Computed values

Formula  Space group  Theory  Energy of mixing ΔE_mix (reference states: Hf2ZrNi4Si4 and Ti2ZrNi4Si4, both in space group Immm) [meV atom⁻¹]
HfTiZrNi4Si4  Imm2  r2SCAN+rVV10  4.835